First-principles data

With PBEsol ΔSCF on r2SCAN+rVV10 geometries, we obtain for a surface O atom (bonded to H and 3 Hf; donating an H bond to S; 1.3 Å below the adsorbate-free surface's top heavy atom) beside reacted H2S (split into SH (on Hf) and H (on O)) on hydroxylated monoclinic HfO2(-111), with 2.3 terminal OH, 2.3 bridging OH and 2.3 H2O per nm² (coverage 0.76 per nm²) (remark: its lab check passed, but had no case like this; other products may be lower) a BE(O 1s) relative to E_vac of the surface prior to adsorption (single-line experimental calibration) of 536.16 eV and an O 1s chemical shift referenced to the substrate's own O 1s line of 1.27 eV.